Compound; Symmetry; System; Method; Strain normal to the (0001) plane [%]
BN; P-6m2; -0.8% biaxial strain in the (0001) plane; rev-vdW-DF2; -0.047